DFT results

## one C atom on free-standing monolayer 1H-MoS2 lacking two S atoms, one from each face and as near each other as possible
r2SCAN+rVV10 results
remark: barely checked against measurements
energy required to remove the atom from its most stable site to the free-atom state: 8.00 eV

## ordered Hf0.5Zr0.5O2 (space group Pc), pair made of substitutional Al on the Hf site and substitutional F on the O site, polar orthorhombic, layer-by-layer Hf/Zr ordering on (001), defect charge -2, O site (nearest neighbors: 2 Hf at 2.04–2.13 Å, 1 Zr at 2.17 Å)
r²SCAN results
atoms-in-molecules (AIM) charge of one oxygen atom 2.1 Å from the defect's center: -1.40 e
atoms-in-molecules (AIM) charge of one oxygen atom 2.2 Å from the defect's center: -1.41 e
atoms-in-molecules (AIM) charge of one oxygen atom 2.3 Å from the defect's center: -1.42 e
atoms-in-molecules (AIM) charge of one oxygen atom 2.5 Å from the defect's center: -1.43 e
atoms-in-molecules (AIM) charge of one oxygen atom 2.7 Å from the defect's center: -1.28 e
O QTAIM charge (single atom, 2.9 Å from the defect centre, lower-valued of 2 site types there): -1.41 e

## ordered GeSe0.25S0.75 (space group P-1), substitutional Li on the Ge site, atomically ordered alloy, substitution at the 2i Wyckoff site, 3 neighbouring S atoms, average site–S distance 2.44 Å
r2SCAN+rVV10 with HSE06 band edges results
remark: this method missed its lab check
maximum stable charge state, q_max: 0.00 e
lowest stable defect charge state: -1 e

## GaN (gallium mononitride), pair made of substitutional P on the N site and a F interstitial defect, total magnetization (μB): 1 for q = +2, 0 for q = +1, metastable minimum for q = +1
HSE06 results
remark: it has rearranged away from the named sites; one charge is never the lowest (negative U); such values missed their lab check
energy released on relaxing charge state +2 from the equilibrium geometry of charge state +1 to its own: 0.78 eV
electron–phonon coupling strength (Huang–Rhys factor) in charge state +2, from the geometry of charge state +1: 27
effective vibrational energy ħΩ of the charge +2 state along the +2/+1 configuration coordinate: 25 meV
energy released on relaxing charge state +1 from the equilibrium geometry of charge state +2 to its own: 0.65 eV
electron–phonon coupling strength (Huang–Rhys factor) in charge state +1, from the geometry of charge state +2: 22
effective vibrational energy ħΩ of the charge +1 state along the +2/+1 configuration coordinate: 25 meV

## hydroxylated α-cristobalite SiO2(101) with 4.9 single silanols per nm², reaction O-H* + O-SiCl3* → (O)2SiCl2* + HCl (later ligand exchange; following O-H* + SiCl4 → O-SiCl3* + HCl; the grafted Si is bonded to one O of the surface), A = 1.63 nm² per surface cell
ωB97M-V//r2SCAN+rVV10 results
remark: r2SCAN+rVV10 missed its lab check on barriers
E_act: 1.52 eV
barrier for the back reaction of the adsorbed products: 1.56 eV

## amorphous In-Ga-Zn-O (In:Ga:Zn = 3:2:1), Zn atom (bonded to 5 O; 3.73 Å from the defect) at an O vacancy (charge 0; the missing O was bonded to 2 In, 1 Ga and 1 Zn; nearest metals Ga at 1.5 Å, In at 2.1 Å, In at 2.6 Å, Zn at 2.9 Å and Zn at 3.0 Å)
HSE06 on r2SCAN geometries results
remark: such values missed their lab check; a learned potential made the glass
zinc-67 quadrupolar coupling C_Q: 10.9 MHz

## Si0.5Ge0.5(100)-(2×1):H (one H bonded to each dimer atom), band of the Si-H stretch of SiH bonded to three Ge (one mode per cell) at the reacting site before the step Si-H* + Hf(NEtMe)4 → Si-Hf(NEtMe)3* + HNEtMe, in-plane cell area of 1.2 nm²
r2SCAN+rVV10 results
remark: one random arrangement of the alloy
harmonic vibrational frequency: 2160 cm-1
anharmonic wavenumber estimated from a Morse potential: 2078 cm-1
harmonic wavenumber after deuteration (H → D): 1554 cm-1

## clean RuAl(110), surface Ru atom (bonded to 6 Al and 4 Ru, and to 2 C of the adsorbate; 0.2 Å above the adsorbate-free surface's top heavy atom; one of 3 alike) beside intact adsorbed (benzene)(1,3-cyclohexadiene)ruthenium, θ = 1.00 nm⁻²
PBEsol ΔSCF on r2SCAN+rVV10 geometries results
remark: its lab check passed, but had no case like this; partly dissociated, with a bond stretched by over 18%; at best metastable, as a reacted form is lower
Ru 3d5/2 CLS relative to the substrate component: 0.31 eV

## (100) surface of TiN, initially bare, with 2.8 hydrogen atoms added per square nanometer, recoil ejection of TiH from the surface, 0.71 nm² cell, 0 K, initial velocity along the outward normal given to the whole TiH unit, which is anchored by 5 Ti-N bonds and whose Ti sits 1.74 Å below the top atom
r2SCAN+rVV10 on r2SCAN geometries results
remark: not checked against measurements
single-point removal energy of neutral TiH with no geometry optimization: 8.83 eV

## bare Si(111)-(2×2) with adatoms and rest atoms, etch step SF6(g) → 2 F (each on 1 Si) + SF4 (near the surface, with no covalent bond to it), with the surface's Si-Si parted (SF6 breaking its S-F bond), surface area of 1.54 nm² per cell
transition-state theory on HSE06-D3(BJ)//r2SCAN+rVV10 results
remark: not checked against measurements
log10 of the reaction rate per free site (s⁻¹) from the gas at 1 Torr and 25 °C: -8.1
log10 of the reaction rate per free site (s⁻¹) from the gas at 1 Torr and 250 °C: -3.0
log10 of the reaction rate per free site (s⁻¹) from the gas at 1 Torr and 600 °C: 0.0
common logarithm of the elementary-step rate constant in s⁻¹ at 25 °C, referenced to the adsorbed state: -1.8
common logarithm of the elementary-step rate constant in s⁻¹ at 250 °C, referenced to the adsorbed state: 4.8
common logarithm of the elementary-step rate constant in s⁻¹ at 600 °C, referenced to the adsorbed state: 8.4

## monoclinic hafnium(IV) oxide, pair made of substitutional F on the O site and substitutional Sc on the Hf site, charge -1, spin 1/2, on the O site with 3 Hf at a mean 2.08 Å, about C1 symmetry, nucleus: O with 4 Hf at 2.12 to 2.28 Å, 2.13 Å from the atom with the most spin
r2SCAN on HSE06 geometries results
electric quadrupole interaction constant eQV_zz/h of O-17: 0.34 MHz
net unpaired spin inside the atomic Voronoi polyhedron: 0.084 electrons

## NbB2 (niobium diboride) (space group P6/mmm), Ag interstitial defect
PBEsol on r2SCAN geometries results
remark: not checked against measurements; it pushes an atom of B off its site
Ag defect formation energy (reference: elemental bulk Ag): 9.43 eV

## a shorted capacitor of wurtzite Al0.67Sc0.33N (0001) between Ti-ended TiN(111) electrodes, 8 cation planes thick, ordered alloy with zigzag chains of the rarer cation, rock-salt TiN strained to fit the film, abrupt single-domain model, with Sc in place of all the outermost cations at its top interface, polarized toward the top interface, planes counted from the interface that the polarization points away from
r2SCAN+rVV10 results
remark: not checked against measurements; the electrode is strained by up to 5.6%
cation–anion polar displacement along the film normal in cation plane 7: 0.52 Å
cation–anion polar displacement along the film normal in cation plane 8: 0.00 Å

## amorphous In-Ga-Zn-O (In:Ga:Zn = 1:1:2), O atom (neighbours Zn at 1.90 Å (which has 4 O), Zn at 1.92 Å (4 O), Zn at 1.97 Å (4 O), Zn at 2.05 Å (4 O)), non-defective cell, melt-quench realization 5, spectrum broadened by 1 eV, photon energies calibrated using the experimental ZnO peak
r2SCAN with a full core hole results
remark: such values missed their lab check; a learned potential made the glass
E_onset (O K-edge, σ = 0.25 Mb): 532.33 eV
absorption-weighted mean photon energy ⟨E⟩ at the O K edge from 528 to 548 eV: 538.87 eV
position of the 1st of 3 absorption peaks at the O K edge: 534.6 eV
energy position of oxygen K-edge XANES peak 2 of 3: 536.5 eV
oxygen K-edge NEXAFS peak position (3rd peak out of 3): 545.4 eV

## MgO (magnesium monoxide), pair made of substitutional Li on the Mg site and substitutional N on the O site, charge 0, S = 1, approximately C2v symmetry
HSE06 results
total lithium spin population: 0.02 electrons
total magnesium spin population: 0.05 electrons
total nitrogen spin population: 1.58 electrons
total oxygen spin population: 0.35 electrons

## CoSi (cobalt monosilicide) (space group P213), B20 structure, uniaxial tension along [111]
PBEsol results
σ_true at 15% tensile strain: 29.1 GPa
σ_true at 17.5% tensile strain: 30.9 GPa
σ_true at 20% tensile strain: 32.0 GPa
σ_true at 22.5% tensile strain: 32.7 GPa
σ_true at 25% tensile strain: 32.8 GPa
σ_true at 27.5% tensile strain: 32.8 GPa